Computed values

According to LAK on r2SCAN geometries, an O atom (bonded to 3 In; 3.05 Å from the defect) at an O vacancy holding one H (charge +1; as H on metal; the missing O was bonded to 3 In; nearest metals In at 2.0 Å, In at 2.2 Å, In at 2.3 Å, Ga at 3.2 Å and Zn at 3.6 Å) in InGaZnO4 (amorphous, low density, 4.75 g/cm³) (remark: such values missed their lab check; a learned potential made the glass) has a quadrupole coupling C_Q of ¹⁷O of 5.32 MHz. At the RPBE//rev-vdW-DF2 level, an adlayer of RuCp on Ru/Si-terminated CsCl-type RuSi(110) (1.7 nm² cell) (remark: not checked against measurements) shows a mean formation energy per adsorbate (0.6 per nm², against Ru(s), CH4(g) and H2(g)) of 6.53 eV, a mean formation energy per adsorbate (1.2 per nm², against Ru(s), CH4(g) and H2(g)) of 6.61 eV, a mean formation energy per adsorbate (1.8 per nm², against Ru(s), CH4(g) and H2(g)) of 6.66 eV, a mean formation energy per adsorbate (2.4 per nm², against Ru(s), CH4(g) and H2(g)) of 6.74 eV, a mean formation energy per adsorbate (2.9 per nm², against Ru(s), CH4(g) and H2(g)) of 6.93 eV and a mean formation energy per adsorbate (3.5 per nm², against Ru(s), CH4(g) and H2(g)) of 7.19 eV. At the PBE0-D3(BJ) level, gaseous IrCp(CO)(CNMe) (CNMe: methyl isocyanide) shows a dipole moment of 3.09 D, a HOMO energy of -5.46 eV, a computed HOMO-LUMO gap of 5.05 eV, a zero-point energy of 370.4 kJ/mol, a standard entropy at 298 K of 461 J/(mol K) and a harmonic wavenumber of the strongest infrared band of 2164 cm-1. According to r2SCAN+rVV10, one NH3 molecule in a-SiO2 (normal density, bond-switching model) (at one cell's bottleneck, in a ring of 7 Si and 7 O atoms, centred 2.23 Å from the nearest atom of the undisturbed glass, closest contact H to O 1.87 Å) (remark: not checked against measurements; the glass is a bond-switching model; a lower path may be missing) has a barrier to permeation (highest point of the easiest path through the glass, relative to the free gas) of 0.36 eV, a barrier to diffusion (highest point of the easiest path through the glass, relative to the lowest site) of 0.98 eV and a zero-point correction to the barrier to permeation of 0.13 eV. At the RPBE//rev-vdW-DF2 level, the decomposition of HCHO* to HCO* and H* on the Sc/Si-terminated (010) surface of ScSi indexed with c < a < b (remark: not checked against measurements; the program warned about an electronic state) shows a reaction energy (each species adsorbed separately) of 0.31 eV. At the r2SCAN+rVV10 level, F2 adsorbed on Si(100)-(2×1), with one Cl on each dimer atom (coverage 0.85 per nm², intact) (remark: at best metastable, as a reacted form is lower in r2SCAN+rVV10) shows a deformation energy of the surface of 0.00 eV, a deformation energy of the adsorbate of 0.01 eV, an interaction energy of the deformed adsorbate and surface of -0.14 eV, a nonlocal dispersion term of the adsorption energy of -0.07 eV, a zero-point energy change on adsorption of 0.01 eV and a highest harmonic wavenumber of the adsorbate of 909 cm-1. At the r2SCAN level, wurtzite AlN with Sc on 33.3% of the cation sites ((0001) film at -3% biaxial strain, one quasi-random Al32Sc16N48 cell, uniform polarization reversal through the layered hexagonal structure) (remark: the same calculation in r2SCAN+rVV10 missed its lab check; real films switch at far lower fields) shows an intrinsic coercive field from the path's steepest slope (forward) of 36.5 MV/cm and an intrinsic coercive field from the path's steepest slope (backward) of 36.5 MV/cm. At the DD-RSH-CAM level, an As_i center in alpha-Ga2O3 [R-3c] shows a distance from the As atom to its nearest neighbour, O (charge +3) of 1.75 Å, a distance from the As atom to its nearest neighbour, O (charge +1) of 1.89 Å and a distance from the As atom to its nearest neighbour, O (charge -1) of 1.73 Å. According to B3LYP-D4/C-PCM with 12 explicit outer waters, aqueous [Cu(C2H2O2S)(H2O)2]⁻ (T-shaped, singlet, ligand bound by 1 thiol S; ligand, in any protonation state: thioglycolate) has a mean bond length from Cu to the ligand's thiol S of 2.196 Å, a mean bond length from Cu to water of 2.154 Å, a number of hydrogen bonds donated to the outer waters of 3 and a number of hydrogen bonds accepted from the outer waters of 9. At the r2SCAN level, a Cd_Zr center in ZrO2 [P4_2/nmc] (remark: this charge state isn't settled) shows a distance from the Cd atom to its nearest neighbour, O (charge +2) of 2.25 Å and a displacement of the Cd atom from the lattice site (charge +2) of 0.04 Å. According to rev-vdW-DF2, the band of the C-H stretch of CH3 bonded to N (the 2nd highest in wavenumber of 4 such; one mode per cell) at the reacting site after the step N-H* + Hf(NEtMe)4 → N-Hf(NEtMe)3* + HNEtMe on β-Si3N4(0001) with 6.0 NH2 and 6.0 NH per nm² (1.5 nm² cell) (remark: not checked against measurements; the product may have lower forms) has an infrared intensity (per cell, field normal to the surface) of 1.9 km/mol. According to PBE0-D3(BJ)/SMD//B3LYP-D4, the cleavage of the Si-O bond in the hydrogen silsesquioxane model cluster SiH(OH)2-OSiH3 by aqueous H3PO4 (3 further explicit waters, etchant at 1 mol/L, an alternative to the lowest path found, associative path) (remark: this method missed its lab check) has a Gibbs energy barrier at 25 °C (largest rise from the reactants or any minimum reached first) of 63.4 kJ/mol. According to ωB97M-V/SMD//B3LYP-D4 with no outer waters, the aqueous-phase addition reaction [TiO(OH)4]²⁻ + C2H4O2 → [TiO(C2H3O2)(OH)3(H2O)]²⁻ (ligand, in any protonation state: acetate) (remark: not checked against measurements, and ωB97M-V/SMD's mean absolute error on binding constants is 8.1 log units) has a log10 of the equilibrium constant at 25 °C of 4.8 and a standard Gibbs energy of reaction at 25 °C of -27.6 kJ/mol. According to rev-vdW-DF2, a layer of surface-bound CH3C on (131)-oriented C54-TiSi2 with silicon–titanium termination (unit cell with a < b < c) (1.11 nm² cell) has a work function (0.9 per nm²) of 4.17 eV, a mean Bader charge per adsorbate (0.9 per nm²) of -1.45 e, a work function (1.8 per nm²) of 3.93 eV, a mean Bader charge per adsorbate (1.8 per nm²) of -1.78 e, a work function (2.7 per nm²) of 3.75 eV and a mean Bader charge per adsorbate (2.7 per nm²) of -1.66 e. At the ωB97M-V//ωB97X-D3(BJ) level, gaseous WCp(CO) (name: carbonyl(cyclopentadienyl)tungsten) (remark: a ground state's spin is unsure) shows a ground-state spin multiplicity of 6. At the transition-state theory on optB88-vdW//r2SCAN+rVV10 level, the reaction Hthd → thd* + H* (by O-H scission; Hthd = 2,2,6,6-tetramethyl-3,5-heptanedione (enol)) on amorphous HfO2 with 6.7 OH/nm² (2.39 nm² cell, gas at 10 Pa) (remark: r2SCAN+rVV10 missed its lab check on sticking probabilities; a lower path may exist; an unconfirmed saddle; one patch of a glass that a learned potential made; other bonds change too; with estimated vibrations) shows a log10 of the rate constant of the reaction from the adsorbed state in s⁻¹ (250 °C) of 12.8. According to r2SCAN, Sr- and Mo-codoped o-ZrO2 (Pca2₁), Sr at 3.12% and Mo at 3.12% of the cation sublattice (stress-free, one quasi-random Zr30SrMoO64 cell) has a mean static permittivity (at fixed strain) of 29.3, a static permittivity along the long axis a (at fixed strain) of 23.0, a static permittivity along b (at fixed strain) of 31.3 and a static permittivity along the polar axis c (at fixed strain) of 33.7. At the r2SCAN+rVV10 level, a C atom (in C10H9Co2O4; bonded to 2 C and 2 Co) of reacted dicobalt hexacarbonyl tert-butylacetylene (split into C10H9Co2O4 (on Al and Ru), 2 × CO (on Ru) and H (on Ru)) on clean RuAl(110) slab (coverage 1.00 per nm²) (remark: other products may be lower) shows a shortest bond length C-C of 1.36 Å, a longest bond length C-C of 1.50 Å, a shortest bond length C-Co of 1.99 Å, a longest bond length C-Co of 2.00 Å and a height above the adsorbate-free surface's top heavy atom of 2.8 Å. According to RPBE on r2SCAN+rVV10 geometries, Y adatom on free-standing 1H-WS2 monolayer with a W monovacancy (remark: not checked against measurements; a trap on the path costs more to leave; leaving the opening costs more) has a barrier to pass through the sheet from where it lands of 0.21 eV. At the r2SCAN+rVV10 on rescaled r2SCAN geometries level, I_i migration in Al2Cu [I4/mcm] (on the way I takes a site of Al and pushes that atom out) (remark: not checked against measurements; the small cell strains the interstitial, raising its energy; the small cell strains the saddle, raising its energy; the whole cell distorts at a saddle, so it may depend much on the cell's size) shows a migration barrier for diffusion along [001] (without zero-point energy) of 0.68 eV and a migration barrier for diffusion along [001] (with zero-point energy from r2SCAN) of 0.66 eV. At the r2SCAN+rVV10 level, one He atom in hydrogenated amorphous silicon carbonitride (SiCN:H) with 21% H (modelled as Si46N32C26H28) (at one cell's lowest site, centred 2.23 Å from the nearest atom of the undisturbed glass, closest contact He to H 2.23 Å) (remark: not checked against measurements; the glass is a bond-switching model) shows a solution energy (from the free gas, negative if bound) of -0.03 eV and a zero-point correction to the solution energy of 0.02 eV. At the transition-state theory on HSE06-D3(BJ)//r2SCAN+rVV10 level, tetrakis(dimethylamido)titanium adsorbed on amorphous Al2O3 with 7.2 OH/nm² (1.11 nm² cell, gas at 10 Pa) (remark: not checked against measurements; one patch of a glass that a learned potential made; the slab has a lower form) shows a log10 of the equilibrium fractional coverage by the intact molecule, ignoring reactions (250 °C) of -4.7. At the HSE06 + transition-state theory with r2SCAN prefactors level, V_O in amorphous In-Ga-Zn-O (In:Ga:Zn = 1:3:2 at. ratio) (168-atom sample no. 5) (remark: a learned potential made the glass; not checked against measurements) shows a log10 of the defect's diffusivity in cm²/s (at 100 °C, Fermi level at the conduction band minimum, with trapping at charge 0) of -27.1, a log10 of the defect's diffusivity in cm²/s (at 200 °C, Fermi level at the conduction band minimum, with trapping at charge 0) of -21.4, a log10 of the defect's diffusivity in cm²/s (at 300 °C, Fermi level at the conduction band minimum, with trapping at charge 0) of -17.7 and a log10 of the defect's diffusivity in cm²/s (at 400 °C, Fermi level at the conduction band minimum, with trapping at charge 0) of -15.1. According to optB88-vdW//r2SCAN+rVV10, the reaction MoCl5 → MoCl4* + Cl* at a full inhibitor layer of dichlorodimethylsilane (bound by SiMe2Cl2 → SiC2H6* + 2 Cl*; 2.0 per nm²), less one molecule per cell, on bare W(110) slab (1.48 nm² cell) (remark: not checked against measurements; from a constrained structure, not a true saddle; the inhibitors move aside, over an unknown barrier) has a transition-state energy (relative to the separated reactants) of -5.69 eV, an activation barrier (from the adsorbed state) of 0.36 eV and a shift of the transition-state energy by the inhibitor (inhibited less uninhibited surface, each at its best site) of 0.30 eV.